Q: What does CCSD(T)//ωB97X-D3(BJ) give for the gas-phase ion-pair formation e⁻ + GaMe(OMe)2 → GaMe(OMe)⁺ + OCH3⁻ + e⁻ (remark: not checked against measurements)?
A: The thermochemical threshold Eth(0 K) is 9.05 eV.

Q: What does HSE06 on r²SCAN+rVV10 geometries give for P42/nmc tetragonal HfO2, Y on 6.25% of cation sites, compensating O vacancies on 1.56% of O sites (epitaxially strained to the (111) plane of the polar phase at 0% biaxial strain, in its own lowest-energy orientation, single Hf30Y2O63 SQS) (remark: not checked against measurements; the tetragonal cell is distorted, and is tetragonal only on average)?
A: The theoretical band-gap energy (counting any defect levels) is 6.10 eV.

Q: What does rev-vdW-DF2//r²SCAN+rVV10 give for the etch step (*O)Si(CH3)3 + COF2(g) → (*O)SiF(CH3)2 + CH3(COF)(g) (COF2 replacing CH3) on trimethylsilyl-passivated SiO2 (101) surface (α-cristobalite model) with 2.4 ≡Si-O-SiMe3 and 2.4 OH per nm² (1.63 nm² supercell) (remark: not checked against measurements; a better way to the gas may need less)?
A: The E_des(product) is 0.57 eV.

Task: estimate the PBEsol + Landauer transport result for the bcc Mo(110) / 3 atomic planes of O-terminated monoclinic MoO2(010) / bcc Mo(110) junction (listed from the bottom up, matched at 12:3:12 surface cells, strained by up to 2.8%, each crystal's close-packed rows turned from the last one's by 12° then 12°) (remark: the same calculation in r2SCAN missed its lab check on sharp joins of pure metals; an idealized interface; a layer is distorted or partly rebuilt; a lower structure may exist).
Answer: area-normalized resistance 1.11 fΩ m², mean electron reflection probability 57.5 % and Landauer–Büttiker conductance per unit area 0.5169 ×10¹⁵ S/m²

Q: What does r²SCAN on r²SCAN+rVV10 geometries give for a Ru atom (bonded to 4 O, and to Ir of the surface) of intact adsorbed RuO4 on bare Ir(111) slab (surface coverage 0.98 nm⁻²) (remark: at best metastable, as a reacted form is lower)?
A: The ground-state Bader charge of Ru is 1.62 e, the Bader charge on Ru in the core-hole state, including the charge of the hole is 1.15 e and the Bader electrons gained by the adsorbate upon core-hole creation (overestimates the charge transfer) is 1.14.

Task: estimate the RPBE-D3//r²SCAN+rVV10 result for InCl3 on (2×1) Si0.5Ge0.5(100) with the dimer dangling bonds saturated by hydrogen, one H per dimer atom (coverage 0.82 per nm², reacted: its In on 1 Ge, 1 of its Cl on 1 Si, inserted into a surface bond, and in the surface 1 Ge-Si bond opened) (remark: not checked against measurements; one random arrangement of the alloy; counts from the monomer, though the vapour can be largely dimers; other products may be lower).
Answer: energy change on reactive adsorption of the gas-phase molecule (negative if exothermic) -1.05 eV

Q: What does r²SCAN+rVV10//rev-vdW-DF2 give for the reaction MoO2Br* → MoOBr* + O* on Si-terminated hexagonal MoSi2(10-11) (remark: the same calculation in rev-vdW-DF2 missed its lab check; no saddle, as the path falls straight to the products)?
A: The energy barrier of the proposed pathway from the adsorbed reactant is 0.95 eV.

Q: What does optB88-vdW//rev-vdW-DF2 give for SiI3N(C(CH3)(NCH(CH3)2))(CH(CH3)2) adsorbed at the CoSi2(110) facet with mixed cobalt and silicon termination (remark: the same calculation in rev-vdW-DF2 missed its lab check; a lower, chelated state may have been missed)?
A: The energy of adsorption (negative = exothermic) is -1.09 eV and the ΔE_form against gas-phase CH4, NH3, SiH4, HI and H2 is 2.82 eV.

Q: What does ωB97X-D3(BJ) give for gaseous SbOCl2⁻ (singlet, anion of: dichlorooxoantimony)?
A: The d(Sb–O) is 1.811 angstrom, the distance between the central Sb atom and a coordinating Cl atom is 2.460 angstrom, the bond angle ∠(Cl–Sb–Cl) is 94 deg and the Cl–Sb–O interatomic angle is 103 deg.

Q: What does r²SCAN give for the stacking fault on (110) in WSi2 (space group I4/mmm) (with a shift of 1/4[1-11], under 2% compressive biaxial strain in the plane) (remark: rough)?
A: The dilatation normal to the fault plane is -0.02 angstrom.

Q: What does PBEsol give for LaLuO3 perovskite (epitaxial (001) film, +3% in-plane biaxial strain, P21/m symmetry, axes apc ≤ bpc) (remark: the same calculation in PBEsol on the r2SCAN+rVV10 structure missed its lab check)?
A: The a-axis high-frequency permittivity ε∞ is 4.70, the high-frequency dielectric constant along b is 4.48 and the c-axis electronic dielectric constant is 4.65.

Task: estimate the LAK on r²SCAN geometries result for an O atom (bonded to 1 In, 2 Ga and 1 Zn; 2.75 Å from the defect) at interstitial H (charge -1; as H on metal; nearest metals Ga at 1.7 Å, Zn at 1.7 Å, Ga at 3.0 Å, In at 3.3 Å and Ga at 3.4 Å) in non-crystalline InGaZnO4 (remark: such values missed their lab check; a learned potential made the glass; the structure isn't a minimum in HSE06; usually not the lowest form at this charge).
Answer: NQCC C_Q for ¹⁷O -2.95 MHz

Task: estimate the r²SCAN+rVV10 result for a short-circuited Mo(110)/Hf0.5Zr0.5O2(001)/Mo(110) capacitor with a polar Pca2_1 film (8 cation planes thick, ordered alloy, bcc Mo strained to fit the film, abrupt single-domain model, polarization counted from cubic fluorite, with 1 O added for each outermost cation at its top interface, polarized away from the top interface, planes counted from the interface that the polarization points away from) (remark: not checked against measurements).
Answer: cation–anion polar displacement along the film normal in cation plane 7 0.27 angstrom

Q: What does HSE06 give for H_i defect in amorphous In-Ga oxide, cation ratio In:Ga = 1:1 (mean over 4 sites with 1 In around the site, Fermi level at the conduction band minimum, against ½H2) (remark: a learned potential made the glass; not checked against measurements)?
A: The formation energy E_form at net charge -1, using only hydride-type structures at net charge -1 is 1.20 eV.

Task: estimate the HSE06 result for H migration by the interstitial mechanism in diamond-cubic Ge (space group Fd-3m) (path: the lowest for long-range travel, charge -1) (remark: the same calculation in r2SCAN missed its lab check).
Answer: ΔVm (> 0 if the migration barrier rises under compression) 0.1 Å3, strain derivative of the migration barrier for biaxial strain in the (001) plane (tensile positive) 0 meV/%, min. dE_m/dε over orientations (uniaxial stress ∥ [110], tensile ε > 0) -20 meV/% and (∂Em/∂ε)_max over orientations, uniaxial stress along [110], tension positive 20 meV/%

Q: What does rev-vdW-DF2 give for SiH2I2 adsorbed at the bare (110) facet of NiAl (adsorbed without dissociation, 1.08/nm²) (remark: partly dissociated, with a bond stretched by over 18%)?
A: The shortest bond from adsorbate Si to surface Ni is 2.31 angstrom.

Task: estimate the ωB97X-D3(BJ) result for the transition state of the gas-phase protolysis Pt(MeCp)(CH3)3 + CH3OH → Pt(CH3O)(MeCp)(CH3)2 + CH4 (singlet path).
Answer: magnitude of the imaginary wavenumber 1321 cm⁻¹ and Hirshfeld group charge Q of the atoms originating from the first reactant 0.18 e

Q: What does ωB97M-V/C-PCM//B3LYP-D4 give for the aqueous cleavage of the Ga-O bond of Ga(OH)2(H2O)-OGa(OH)2(H2O) (a cluster model of Ga2O3) by water (helped by NH3) (3 further explicit waters, etchant at 1 mol/L, hydrolysis) (remark: this method missed its lab check; includes the metal's uptake of water; the metal may hold too few waters; forms with a further bridge, which can be much lower, were left out)?
A: The Gibbs energy change ΔG for forming the prereaction complex from the separated reactants at 25 °C is -36.2 kJ/mol, the ΔG‡ (Ga–O cleavage, 25 °C, vs. separated reactants) is -6.7 kJ/mol and the Gibbs free energy of the product complex relative to the separated reactants at 25 °C is -22.5 kJ/mol.

Q: What does rev-vdW-DF2//r²SCAN+rVV10 give for the reaction AlCl3 → AlCl2* + Cl* (dissociative adsorption) on clean molybdenum (110) surface (1.12 nm² supercell) (remark: not checked against measurements; other bonds change too)?
A: The reaction energy relative to the separated reactants is -3.55 eV.

Task: estimate the HSE06 ΔSCF on r²SCAN+rVV10 geometries result for a surface Hf atom (bonded to 6 O, and to N of the adsorbate; 3.8 Å below the adsorbate-free surface's top heavy atom) beside intact adsorbed benzotriazole on amorphous HfO2 bearing 6.7 OH groups per square nanometer (surface coverage 0.84 nm⁻²) (remark: its lab check passed, but had no case like this; one small patch, and a learned potential made the glass; less sure for a transition metal in a compound).
Answer: Hf 4f7/2 binding energy shift relative to the substrate peak -0.25 eV

Task: estimate the r²SCAN on r²SCAN+rVV10 geometries result for reacted AlMe2Cl (split into CH3AlCl (on Rh) and CH3 (on Rh)) on bare Rh(111) (coverage 1.01 per nm²) (remark: other products may be lower).
Answer: WF after adsorption 4.84 eV

Task: estimate the LDA result for untwisted double-layer WS2 with staggered AbA BcB stacking order (compressive normal stress of 1 GPa across the layers, letters run bottom to top, capital letters denote anions) (remark: not checked against measurements).
Answer: valence-band maximum (VBM) vs. vacuum above the slab -5.449 eV and CB edge position vs. top vacuum level -4.204 eV

Q: What does LAK on r²SCAN geometries give for an In atom (bonded to 5 O; to 6 O without the defect; 2.43 Å from the defect) at an O vacancy holding one H (charge +1; as H on metal; the missing O was bonded to 3 In and 1 Zn; nearest metals In at 2.0 Å, In at 2.2 Å, Zn at 2.3 Å, In at 2.4 Å and Zn at 3.2 Å) in non-crystalline In–Ga–Zn oxide with [In]:[Ga]:[Zn] = 4:1:1 (remark: such values missed their lab check, which had only other elements; a learned potential made the glass; the sign means little, as η is near 1)?
A: The ¹¹⁵In quadrupolar coupling constant C_Q is -85 MHz.

Q: What does HSE06 give for substitutional F on the O site in amorphous In-Ga-O (In:Ga = 3:1) (in place of an O atom that had two Ga neighbors at 1.84 and 1.88 Å and one In neighbor at 2.18 Å) (remark: a learned potential made the glass; not checked against measurements; one site in one model; in a larger cell the conduction band may take its electrons)?
A: The Ec − ε(-/+) is -0.86 eV.

Task: estimate the r²SCAN with semicore states result for a Zn atom (bonded to 4 O at 1.91 to 1.99 Å) in a-InZnO (In:Zn = 1:1) (defect-free, melt-quenched sample 4) (remark: such values missed their lab check; a learned potential made the glass; the sign means little, as η is near 1).
Answer: ⁶⁷Zn quadrupole coupling constant (C_Q) 10.4 MHz

Q: What does ωB97M-V//r²SCAN+rVV10 give for HfCp(NMe2)3 adsorbed on bare rutile TiO2(110) (adsorbed without dissociation, 0.87/nm²) (remark: not checked against measurements; depends on the slab's thickness; at best metastable, as a reacted form is lower in r2SCAN+rVV10)?
A: The adsorption energy, defined as E(adsorbate/surface) − E(surface) − E(free adsorbate) is -1.50 eV.

Q: What does r²SCAN give for an In atom (bonded to 5 O at 2.02 to 2.24 Å) in non-crystalline In–Ga–Zn oxide with [In]:[Ga]:[Zn] = 3:1:1 (defect-free, melt-quenched sample 1) (remark: such values missed their lab check, which had only other elements; a learned potential made the glass)?
A: The ¹¹⁵In quadrupolar coupling constant C_Q is -268 MHz and the η (EFG) is 0.27.

Task: estimate the ωB97M-V//ωB97X-D3(BJ) result for gaseous WCl2(NH2)⁻ (anion of: amidodichlorotungsten) (remark: a ground state's spin is unsure).
Answer: 2S+1 (ground state) 3

Task: estimate the TASK on r²SCAN geometries result for hexagonal GaN (P63mc) with Ge substituting for 2.78% of the Ga atoms (1.2×10²¹ cm⁻³) (periodic charge-neutral doping, pristine r2SCAN lattice constants, SOC not included) (remark: not checked against measurements).
Answer: number of free electrons per dopant atom 1

Q: What does a collision-limit estimate on ωB97M(2)//PBE0-D3(BJ) give for the gas-phase reaction LuBr3 → LuBr2 + Br (remark: not checked against measurements)?
A: The log10(k∞,max/s⁻¹) at 200 °C is -30.6, the log10(k∞,max/s⁻¹) at 300 °C is -22.3 and the log10(k∞,max/s⁻¹) at 400 °C is -16.4.

Task: estimate the rev-vdW-DF2//r²SCAN+rVV10 result for Mo(CO)6 adsorbed on a full inhibitor layer of N,N-dimethylaniline (bound by PhNMe2 → C8H10N* + ½ H2; 2.0 per nm²), less one molecule per cell, on bare W(110) (1.48 nm² cell) (remark: not checked against measurements; the adsorbed molecule has taken so much charge that it has all but reacted).
Answer: non-dissociative adsorption energy (negative if bound) -4.72 eV

Q: What does r²SCAN + a Boltzmann size-effect model give for L12 VRh3 (single-crystalline, (001) top surface, I ∥ [100], specularity parameter p = 0 at all surfaces) (remark: not checked against measurements; its bulk resistivity comes from a calculation that missed its lab check)?
A: The resistivity of a 5 nm wide square wire at 295 K is 31.1 uOhm cm, the resistivity of a 10 nm wide square wire at 295 K is 20.5 uOhm cm and the resistivity of a 20 nm wide square wire at 295 K is 15.2 uOhm cm.